| formula | space group | case | functional | remark | result | experiment |
|---|---|---|---|---|---|---|
| one Re atom on free-standing monolayer 1H-WS2 with one W vacancy | - | where it lands | r²SCAN+rVV10 | the spin state depends on the k-mesh | Hirshfeld spin population of Re, N↑ − N↓ 0.28 μB; total spin magnetic moment 1 μB | - |
| hydroxylated monoclinic HfO2(001), with 7.6 bridging OH per nm², after replacing 5.7 OH per nm² by F | - | in-plane supercell area: 1.05 nm2 | r²SCAN+rVV10 | - | mean Bader charge of added F bonded to 2 Hf -0.77 e; mean bonded F-Hf interatomic distance, added F attached to 2 Hf 2.124 angstrom | - |
| intermediate in the aqueous cleavage of the Si-O bond of Si(CH3)2(CH2OC(O)(C(CH3)(=CH2)))-OCH2CH3 by acid hydrolysis with H3O⁺ | - | 3 further explicit waters, etchant at 1 mol/L, associative path; at this point: adduct | ωB97M-V/SMD//B3LYP-D4 | - | Wiberg bond order (WBO) of the silicon–oxygen bond to the leaving group 0.42; IAO charge on the central Si atom 1.48 e; IAO charge q(O) of the leaving atom -0.56 e | - |
| hafnium copper silicide Hf3Cu4Si2 | P-62m | structure optimized with r2SCAN | LAK + Boltzmann transport with a constant relaxation time | the same calculation in r2SCAN missed its lab check on Hall coefficients for a constant mean free path; the mean Hall coefficient's sign depends on the scattering that is assumed | ordinary Hall coefficient R0 at 295 K in a weak field parallel to a (negative for electron-like carriers) -1.90 ×10⁻¹⁰ m³/C; low-field ordinary RH (295 K, H ∥ c) 7.33 ×10⁻¹⁰ m³/C; ordinary ⟨RH⟩ (295 K, B → 0, orientation average) 1.18 ×10⁻¹⁰ m³/C | - |
| polar orthorhombic (Pca21) Hf0.5Zr0.5O2 | - | (011) film, -2% biaxial strain, Hf16Zr16O64 SQS cell, single domain, axis 1 = long axis, axis 3 ∥ P (fluorite reference) | DFT-LDA | not checked against measurements | e33 -1.79 C m⁻²; e31 -0.80 C m⁻²; e32 -1.39 C m⁻²; e15 -0.01 C m⁻²; e24 0.90 C m⁻² | - |
| amorphous In-Ga-O with In:Ga = 1:2 | - | Ga atom (bonded to 4 O; 3.09 Å from the defect) at interstitial H (charge -1; as H on metal; nearest metals In at 1.8 Å, Ga at 2.1 Å, Ga at 3.1 Å, Ga at 3.4 Å and Ga at 3.7 Å) | HSE06 on r²SCAN geometries | such values missed their lab check; a learned potential made the glass; usually not the lowest form at this charge | ⁷¹Ga C_Q -22.7 MHz | - |
| the gas-phase reaction AsH2(tBu) + NH3 → AsH(tBu)(NH2) + H2 | - | - | ωB97M-V//PBE0-D3(BJ) | not checked against measurements; the barrier from the reactants' complex may be much higher | HTS − ΣH(separated reactants) at 298 K, one step 229.2 kJ mol⁻¹; Gibbs free energy of activation at 298 K and 1 bar (one step, relative to separated reactants) 275 kJ mol⁻¹; Gibbs free energy of activation at 500 K and 1 bar (one step, relative to separated reactants) 307 kJ mol⁻¹; Gibbs free energy of activation at 700 K and 1 bar (one step, relative to separated reactants) 339 kJ mol⁻¹ | - |
| slab model of the orthorhombic Pca21 Hf0.5Zr0.5O2 (111) surface (free-standing, 3 cation layers) | - | polar axis: c, ordering: alternate Hf and Zr planes, adsorbates per 45 Å²: 1 OH⁻ on positive face, 1 H⁺ on negative face | HSE06 on r²SCAN+rVV10 geometries | not checked against measurements | surface energy γ (mean of both faces, relative to the crystal and free H2O at 0 K) 0.9 J m-2; ΔE vs. bulk m-phase (P21/c) and free H2O at 0 K 513.5 meV per cation; ΔE_bulk of the parent phase relative to the m-phase (P21/c) 66.5 meV per cation; energy of reaction of the pristine film with H2O, per charge pair formed on its faces (negative if exothermic) -1.627 eV | - |
| monoclinic cupric fluoride | P21/c | - | r²SCAN+rVV10//rev-vdW-DF2 | not checked against measurements; open d shells are described poorly without a U | formation energy from the elements -1.9 eV per atom | formation enthalpy -126.9 kcal/mol (298 K) |
| iridium (Ir) | Fm-3m | I trapped at a vacancy, I coordinated by 12 Ir | RPBE on rescaled r²SCAN geometries | not checked against measurements; the small cell strains the interstitial, raising its energy | interstitial I–vacancy binding energy without zero-point correction (positive = attractive) 8.94 eV; I–vacancy binding energy (relative to interstitial I, positive for attraction, with r2SCAN ZPE correction) 8.98 eV | - |
| alpha-cristobalite SiO2 (101) surface, single silanol coverage 4.9 /nm² | - | reaction O-HfCl3* + H2O → O-HfCl2(OH)* + HCl (co-reactant's ligand exchange; following O-H* + HfCl4 → O-HfCl3* + HCl; the grafted Hf is bonded to one O and one OH of the surface), 1.63 nm² simulation cell | transition-state theory on r²SCAN+rVV10 | this method missed its lab check on barriers; the products lie above the transition state | log10 of the surface reaction rate constant in s⁻¹, starting from the adsorbed state, at 400 °C 6.9 | - |
| hydrogenated amorphous silicon (a-Si:H) containing 10% hydrogen (H12Si108 supercell) | - | reaction Si-Si + H2 → Si-H + H-Si of one molecule with one Si-Si bond, at one 2.43 Å bond picked for a low product, with the attacked Si bonded to 4 Si, and the leaving Si to 4 Si at angles of 62°, 91° and 119° to the bond | r²SCAN+rVV10 | a learned potential made the glass | calculated gamma-point energy gap of the simulation cell before exposure to the molecule 1.17 eV; calculated cell bandgap at the Γ point with the molecule adjacent, prior to reaction 1.15 eV; calculated Γ-point band gap of the product supercell 1.14 eV | - |
| clean GaN(10-10) | - | reaction Ge (adatom) + Ga (top layer) → Ge (top layer) + Ga (adatom) (incorporation of an adatom), 1.32 nm² cell | rev-vdW-DF2//r²SCAN+rVV10 | not checked against measurements | energy of incorporation, negative when favorable -0.63 eV | - |
| H-terminated Si(001)-(2×1) except at the reaction site | - | reaction Si2H5* → SiH* + SiH4(g) (elimination from an adsorbed fragment; the group's SiH3 leaves with one of its own H atoms) at the two atoms of one dimer (Si-Si2H5 and Si-H), 2.36 nm² simulation cell | transition-state theory on rev-vdW-DF2//r²SCAN+rVV10 | not checked against measurements; the products lie above the transition state | log k (base 10, s⁻¹), 400 °C 0.8; log k (base 10, s⁻¹), 600 °C 3.7; log k (base 10, s⁻¹), 800 °C 5.5; log k (base 10, s⁻¹), 1000 °C 6.8 | - |
| gas-phase ligand-exchange pathway from SiH3N(CH3)2 + Zn(C2H5)2 to SiH2(CH2CH3)(N(CH3)2) + ZnH(C2H5) | - | - | ωB97M-V//ωB97X-D3(BJ) | not checked against measurements | enthalpic barrier at 298 K from infinitely separated reactants along the singlet reaction path 82.7 kJ mol⁻¹ | - |
| dissociation of adsorbed BHI into adsorbed BH and I on Mo(110) | - | - | harmonic transition-state theory on rev-vdW-DF2 | this method missed its lab check on barriers; no saddle, as the path falls straight to the products | log10(kf/s⁻¹) at 200 °C 12.2; log10(kf/s⁻¹) at 300 °C 12.2; log10(kf/s⁻¹) at 400 °C 12.2; log10 of the reverse rate constant in s⁻¹ at 300 °C, per site at unit coverages 3.3 | - |